First-principles data

We ran r2SCAN shifted to the HSE06 gap on Na5TcO6 (C2/m) and found that its n_∞ is 2.20, its ε_∞ is 4.85, its index of refraction n for 589 nm light is 2.43, its long-wavelength birefringence is 0.037, its Δn(589 nm) is 0.052 and its Abbe number V_d is 5.7. When Ru(NH3)2(NO)Cl3 (P21/c) is calculated with r2SCAN+rVV10 shifted to the HSE06 gap, the n_∞ is 1.95, the ε_∞ is 3.78, the index of refraction n for 589 nm light is 2.02, the long-wavelength birefringence is 0.256, the Δn(589 nm) is 0.306 and the Abbe number V_d is 18.